Calculated properties

crystal	symmetry	case	theory	remark	result
a Ge dangling bond (backed by two Ge and one Si) near the interface of SiO2 on relaxed Si0.25Ge0.75(001)	-	0.5 Å into the Si0.25Ge0.75 from interface 2	HISS	one site in one model; the same calculation in HSE06 failed its lab check on Si and SiC	effective correlation energy U_eff at charge state 0 0.74 eV
HfO₂(1̄11) (monoclinic, hydroxylated, terminal OH 2.3/nm², bridging OH 2.3/nm²)	-	band of the bend of OH bonded to two Hf (the 4th highest in wavenumber of 4 such; one mode per cell) at the reacting site after the step O-H* + SiMe3(NMe2) → O-SiMe3* + HNMe2, 1.3 nm² cell	r²SCAN+rVV10	such values missed their lab check in r2SCAN+rVV10; the product may have lower forms	harmonic vibrational frequency 732 1/cm; harmonic wavenumber after deuteration (H → D) 538 1/cm
reaction Ta(N(CH3)2)2* → Ta(CH3NCH2)(N(CH3)2)* + H* on Si-terminated TaSi2(10-12)	-	-	rev-vdW-DF2	this method missed its lab check; the barrier may be too low, as DFT didn't follow the whole path	activation barrier relative to the adsorbed reactant 1.19 eV
beta-Si₃N₄	P6₃/m	H-Si pair (Hᵢ–Si_N), in its lowest form at each charge	DFT-r2SCAN	the pair may not be bound; not checked against measurements	lowest principal elastic dipole moment at charge -2 and E_F = E_v (positive sign: defect expands the lattice) 0.5 eV; elastic dipole tensor, middle principal component, q = -2, E_F at VBM, positive if the defect expands the lattice 29.3 eV; highest principal component of the elastic dipole tensor, P_max (charge state -2, Fermi level at the valence band maximum, positive for expansion of the host) 31.5 eV
solid Mo(C11H19N2)O2Cl (C11H19N2 has SMILES CC(C)(C)c1cc(C(C)(C)C)[n-]n1)	-	molecular crystal, space group Cc, 4 formula units per primitive cell	rev-vdW-DF2	this method missed its lab check on differences between like compounds; this functional's sublimation energies depend on the pseudopotentials	energy of sublimation in the static-lattice approximation 112.3 kJ/mol; Δ_subH at 298 K (approximated by static Δ_subE − 2RT) 107.4 kJ/mol; crystal dissociation energy into unrelaxed monomers 123.0 kJ/mol; negative of the intramolecular strain energy in the crystal -10.6 kJ/mol
gas-phase dissociative ionization e⁻ + TiMe2 → TiMe + CH3⁺ + 2 e⁻	-	-	B2GP-PLYP-D3(BJ)//ωB97X-D3(BJ)	not checked against measurements	0 K thermochemical limit for the reaction 12.43 eV
the aqueous cleavage of the Ga-O bond of GaF2(H2O)-OGa(OH)2(H2O) (a cluster model of Ga2O3) by HF	-	3 further explicit waters, etchant at 1 mol/L, a path on which the metal first binds the new group	PBE0-D3(BJ)/SMD//B3LYP-D4	this method missed its lab check; includes the metal's uptake of water; the metal may hold too few waters; forms with a further bridge, which can be much lower, were left out	reactant-complex free energy at 25 °C, referenced to the free reactants -11.9 kJ/mol; ΔG at 25 °C from the separated reactants to the first transition state (Ga–F bond formation with hydrogen transfer) 1.0 kJ/mol; ΔG(separated reactants → intermediate) at 25 °C, with the bond still intact and a new ligand other than water on the metal -24.1 kJ/mol; free energy of the second transition state (Ga–O bond breaking) relative to the isolated reactants at 25 °C -0.7 kJ/mol; Gibbs energy ΔG of the post-reactive complex relative to the reactants at infinite separation (25 °C) -19.6 kJ/mol
the reaction Ru(dmbd)(CO)2* → Ru(dmbd)(CO)* + CO* on Al-terminated RuAl(100)	-	dmbd: 2,3-dimethylbutadiene	r²SCAN+rVV10//rev-vdW-DF2	this method puts whole depositions too far uphill	surface reaction energy ΔE, each adsorbate in its own cell -0.13 eV
Hf₀.₅Zr₀.₅O₂:Cd (3.12 cat%) in the monoclinic P21/c phase with compensating V_O on 1.56% of sites	-	stress-free, one quasi-random Zr16Hf15CdO63 cell	DFT-r2SCAN	not checked against measurements	mean optical dielectric constant 4.67
Mo	Im3̄m	single Mo self-diffusion hop by the vacancy mechanism, 2.73 Å jump with fractional vector 0.5, 0.5, 0.5	r²SCAN + a wind-force scattering model	this method missed its lab check; its sign is often wrong in transition metals	wind effective charge–resistivity product K for current along the hop direction (negative if the atom is pushed with the electrons) 66 μΩ cm
the reaction Zn(C2H5)F* → Zn(C2H5)* + F* on W(110)	-	-	harmonic transition-state theory on optB88-vdW//rev-vdW-DF2	the same calculation in rev-vdW-DF2 missed its lab check on barriers; an adsorbate has partly split; no saddle, as the path falls straight to the products	log₁₀ of the forward rate constant k_f (s⁻¹) at 200 °C 12.4; log₁₀ of the forward rate constant k_f (s⁻¹) at 300 °C 12.3; log₁₀ of the forward rate constant k_f (s⁻¹) at 400 °C 12.3
gas-phase reaction Cu(NMe2) → CuH + MeN=CH2	-	-	CCSD(T)//PBE0-D3(BJ)	not checked against measurements	one-step activation enthalpy at 298 K 132.3 kJ/mol